Calculations on Cl-site Se (Se_{Cl}) in Ag1 Cl6 K1 Ru1 (space group P312) (with 16.7% selenium) with DFT-r2SCAN yield an a of 6.426 Å, a lattice parameter c of 7.369 Å, an average distance from the dopant site to its nearest neighbor of 2.244 Å and a lattice volume change on a per-atom basis of 2.033 %. Calculations on Ba4Au3Zn (space group Pmm2) with DFT-r2SCAN yield an a of 4.575 Å, a unit cell dimension b of 4.883 Å and a lattice parameter c of 12.26 Å. With DFT-r2SCAN, we obtain for Al-site Tl (Tl_{Al}) (4-fold site) in Ag4 Al3 Sr2 Zn1 (space group P-4m2) (substitution level 1/12) an a of 4.581 Å, a lattice parameter c of 10.62 Å, an average distance from the impurity site to the 4 nearest atoms of 2.826 Å and a lattice volume change on a per-atom basis of 1.261 %. With DFT-PBEsol, we obtain for a slab model of the (11-20) surface of Mg1 O6 Ti3 (ca. 8 Å thick, in the ordered crystal's own setting) an a of 5.486 Å, a unit cell dimension b of 7.533 Å, a mean NN distance of 1.907 Å and a vertical distance between the top and bottom atoms of 7.022 Å. With DFT-r2SCAN, we obtain for Y-site Ca (Ca_{Y}) (site 2 of 3) in ordered Mg0.8Zn0.2Y (space group P4/mmm) (with 10% calcium) an a of 3.760 Å, a lattice parameter c of 19.04 Å, an average distance from the impurity site to the 14 nearest atoms of 3.547 Å and a lattice volume change on a per-atom basis of 0.949 %. With DFT-r2SCAN, we obtain for N-site O (O_{N}) (site 2 of 2) in arsenopyrite-type iridium pernitride (substitution level 1/24) an a of 4.841 Å, a unit cell dimension b of 4.894 Å, a lattice parameter c of 4.886 Å, an average distance from the dopant site to its nearest neighbor of 1.622 Å and a lattice volume change on a per-atom basis of 0.621 %. With DFT-HSE06, we obtain for ordered In0.5GaAl0.5O3 (space group R-3) an a of 5.156 Å, a lattice parameter c of 13.64 Å, a density ρ of 5.982 g/cm³, a mean NN distance of 1.928 Å and a smallest interatomic separation of 1.899 Å. Calculations on C1 N1 O2 Sc4 (space group I4/mmm) with DFT-r2SCAN yield an a of 4.522 Å, a lattice parameter c of 8.971 Å, a density ρ of 4.307 g/cm³, a mean NN distance of 2.243 Å and a smallest interatomic separation of 2.243 Å. With DFT-r2SCAN, we obtain for ordered LaSe0.75S1.25 (space group P1) an a of 4.189 Å, a unit cell dimension b of 8.338 Å, a lattice parameter c of 8.378 Å, a density ρ of 5.408 g/cm³, a mean NN distance of 2.721 Å and an avg. NN distance (Se) of 2.528 Å. Calculations on Co1 Pd1 Pt2 (space group R-3m) with DFT-PBEsol yield an a of 2.711 Å, a lattice parameter c of 26.33 Å, a density ρ of 16.52 g/cm³, a mean NN distance of 2.618 Å and a smallest interatomic separation of 2.587 Å. With DFT-PBEsol, we obtain for Ti-site In (In_{Ti}) in Ag1 Mn1 S4 Ti1 (space group Imma) (substitution level 1/4) an a of 7.188 Å, a unit cell dimension b of 7.151 Å, a lattice parameter c of 10.10 Å, an average distance from the impurity site to the 6 nearest atoms of 2.595 Å and a lattice volume change on a per-atom basis of 1.477 %. With DFT-HSE06, we obtain for Ca2 O4 Zr1 (space group Pbam) an a of 5.712 Å, a unit cell dimension b of 9.878 Å, a lattice parameter c of 3.281 Å, a density ρ of 4.223 g/cm³, a mean NN distance of 2.171 Å and a smallest interatomic separation of 2.068 Å. Calculations on Li2 S4 Th1 Tl2 (space group C2/m) with DFT-r2SCAN yield an a of 15.02 Å, a unit cell dimension b of 4.171 Å and a lattice parameter c of 7.510 Å. Calculations on O-site S (S_{O}) (site 1 of 2) in Mg2 Nb1 O6 Sc1 (space group R3) (substitution level 1/24) with DFT-HSE06 yield an a of 5.250 Å, a lattice parameter c of 14.21 Å, an average distance from the impurity site to the 4 nearest atoms of 2.360 Å and a lattice volume change on a per-atom basis of 3.417 %. With DFT-r2SCAN, we obtain for NaBaTa2O6 (space group Cmmm) an a of 8.037 Å, a unit cell dimension b of 8.037 Å and a lattice parameter c of 4.033 Å. Calculations on Co substituting for Mn (site 1 of 2) in Mn2FeNi (space group I-4m2) (1 in 16) with DFT-r2SCAN yield an a of 3.606 Å, a lattice parameter c of 7.847 Å, an average distance from the impurity site to the 12 nearest atoms of 2.573 Å and a lattice volume change on a per-atom basis of -0.821 %. Calculations on Au-site Ag (Ag_{Au}) in Au1 Be12 (space group I4/mmm) (substitution level 1/4) with DFT-r2SCAN yield an a of 7.326 Å, a lattice parameter c of 4.264 Å, an average distance from the impurity site to the 20 nearest atoms of 2.727 Å and a lattice volume change on a per-atom basis of 0.172 %. With DFT-r2SCAN, we obtain for Sc substituting for Y (10-fold site) in Y3Pd2 (space group R-3) (1 in 18) an a of 8.719 Å, a lattice parameter c of 16.59 Å, an average distance from the impurity site to the 10 nearest atoms of 3.130 Å and a lattice volume change on a per-atom basis of -1.052 %. Calculations on Zn-site Cd (Cd_{Zn}) (11-fold site) in Au1 Ir2 Zn4 (space group Cmmm) (substitution level 1/16) with DFT-r2SCAN yield an a of 5.939 Å, a unit cell dimension b of 8.653 Å, a lattice parameter c of 4.239 Å, an average distance from the impurity site to the 11 nearest atoms of 2.837 Å and a lattice volume change on a per-atom basis of 1.452 %. Calculations on Fe substituting for In (site 3 of 3) in In6NPAs4 (space group C2) (1 in 24) with DFT-r2SCAN yield an a of 5.873 Å, a unit cell dimension b of 17.47 Å, a lattice parameter c of 5.876 Å, an average distance from the dopant site to its nearest neighbor of 1.987 Å and a lattice volume change on a per-atom basis of -1.127 %. With DFT-r2SCAN, we obtain for C1 La6 N2 O3 (space group C2/m) an a of 16.20 Å, a unit cell dimension b of 3.735 Å, a lattice parameter c of 7.431 Å and a β (conventional cell) of 103.1 degrees. With DFT-r2SCAN, we obtain for Zr2Zn3In3 (space group Pmmm) an a of 4.247 Å, a unit cell dimension b of 4.252 Å and a lattice parameter c of 8.425 Å. With DFT-r2SCAN, we obtain for In-site Zn (Zn_{In}) (site 3 of 4) in ordered In0.8Al0.2P0.8As0.2 (space group Imm2) (substitution level 1/12) an a of 4.083 Å, a unit cell dimension b of 4.126 Å, a lattice parameter c of 29.32 Å, an average distance from the impurity site to the 4 nearest atoms of 2.389 Å and a lattice volume change on a per-atom basis of -1.699 %. With DFT-r2SCAN, we obtain for AgCuAl2 (space group P3m1) an a of 2.852 Å and a lattice parameter c of 8.573 Å. With DFT-PBEsol, we obtain for Mg1 Sn2 (space group P-62m) an a of 5.736 Å. Calculations on La-site Ca (Ca_{La}) in Bi5 La3 Ti1 (space group P6_3/mcm) (substitution level 1/12) with DFT-r2SCAN yield an a of 9.785 Å, a lattice parameter c of 6.524 Å, an average distance from the impurity site to the 13 nearest atoms of 3.613 Å and a lattice volume change on a per-atom basis of -0.212 %. Calculations on Bi substituting for Si in InSiTe3 (space group P-31m) (1 in 6) with r2SCAN+D3(BJ) yield an a of 7.171 Å, a lattice parameter c of 7.194 Å, an average distance from the impurity site to the 4 nearest atoms of 2.860 Å and a lattice volume change on a per-atom basis of 2.115 %. With DFT-HSE06, we obtain for Ba-site Pb (Pb_{Ba}) in BaUO4 (barium uranate) (space group Pbcm) (substitution level 1/4) an a of 5.765 Å, a unit cell dimension b of 8.097 Å, a lattice parameter c of 8.246 Å, an average distance from the impurity site to the 9 nearest atoms of 2.862 Å and a lattice volume change on a per-atom basis of -0.493 %. Calculations on Cs-site Rb (Rb_{Cs}) in Br5 Cs2 I1 Zr1 (space group I4mm) (substitution level 1/8) with DFT-r2SCAN yield an a of 7.877 Å, a lattice parameter c of 11.15 Å, an average distance from the impurity site to the 12 nearest atoms of 3.914 Å and a lattice volume change on a per-atom basis of -0.676 %. With DFT-r2SCAN, we obtain for N1 Zr4 (space group Pm-3m) an a of 4.560 Å. With DFT-r2SCAN, we obtain for Nb-site Sb (Sb_{Nb}) (site 1 of 2) in N4 Nb2 V1 Zr1 (space group Pmm2) (with 25% antimony) an a of 3.005 Å, a unit cell dimension b of 5.597 Å, a lattice parameter c of 5.176 Å, an average distance from the impurity site to the 6 nearest atoms of 2.412 Å and a lattice volume change on a per-atom basis of 3.532 %. Calculations on ordered RuCl2.5I0.5 (space group Amm2) with r2SCAN+rVV10 yield an a of 5.676 Å, a unit cell dimension b of 10.62 Å and a lattice parameter c of 6.421 Å.